Calculated properties

tetragonal IrNiP (No. 129) by DFT (r2SCAN) => B_0 258 GPa
Ta2WGe2 (P4/mbm) by hybrid DFT (HSE06) => B_0 223 GPa